First-principles data

SevenNet-0 (machine-learned potential) gives TiNiSi (#189) a bulk modulus of 171 GPa.

DFT-r2SCAN predicts that IrCo₃GeSi₃ (#6) has a density of states within about 0.2 eV of the Fermi level of 0.298 states/eV per atom, a spin polarisation near the Fermi level of -19.52 % and a largest spin moment on one atom of 0.648 μB.

LAK gives CdSnO₃ (#12) (-1% biaxial strain in the (001) plane) (remark: doubtful) a hole mass (harmonic mean over directions) of 4.355 m_e.

DFT-PBEsol predicts that LaRu2Ge2 (I4/mmm) (+2% biaxial strain in the (110) plane) has a density of states within about 0.2 eV of the Fermi level of 0.485 states/eV per atom, an energy relative to the unstrained cell of 11.29 meV/atom and a mean in-plane stress, positive in tension of 4.682 GPa.

PBE+D3(BJ) gives InSbSe₂Te (#160) (remark: doubtful: the gap is so narrow that the bands may be inverted) a hole mass (harmonic mean over directions) of 0.455 m_e.

DFT (LDA) gives Gd2O3 (P-3m1) (on the lattice of Y2O3) a net magnetic moment of 2.80 μB per atom.

LDA (VWN) gives Co₄NiSi₁₀ (#87) a density of states within about 0.4 eV of the Fermi level of 0.282 states/eV per atom.

DFT (LDA) predicts that Mn4Sb3As (P-6m2) has a density of states at the Fermi level of 0.539 states/eV per atom, a spin polarisation near the Fermi level of -9.81 % and a largest spin moment on one atom of 3.623 μB.

DFT-PBEsol predicts that NaAgNb₂O₆ (#146) (at 2 GPa) (remark: doubtful) has a hole mass (harmonic mean over directions) of 2.072 m_e.

DFT-PBE gives Cu3Sn (P63/mmc) a density of 8.762 g/cm³, a mean distance to the nearest neighbour of 2.650 Å, a lattice constant a of 5.611 Å, a lattice constant c of 4.300 Å and a mean distance from the Cu site to its 12 nearest neighbours of 2.739 Å. In the lab, Cu3Sn (phase not stated) shows a density of 8.9 g/cm³ (298 K).

MACE-MPA-0 (machine-learned potential) predicts that In₄Al₂P₃Sb₃ (#156) (+2.25% uniaxial strain along [0001]) has a volume of 29.4 Å³ per atom.

WC predicts that an isolated sheet of C (+1% uniaxial strain in its plane, at right angles to a shortest lattice vector) has a computed band gap of 0.00 eV.

DFT-PBE predicts that MgCuGe₂O₄ (#6) has a computed band gap of 0.00 eV.

PET-OMat-S (machine-learned potential) predicts that an isolated sheet of AlBP₂ has a mean in-plane Young's modulus of the sheet of 79.49 N/m.

LAK gives beta-tridymite SiO₂ (#194) (remark: doubtful) a hole mass (harmonic mean over directions) of 1.502 m_e.

DFT (LDA) predicts that Cs₃Sr (#221) has a formation energy of 0.13 eV per atom.